Calculated properties

| formula | symmetry | method | mean atomic volume [A^3/atom] |
|---|---|---|---|
| O4ScTa | P21/c, no. 14 | HSE06 | 12 |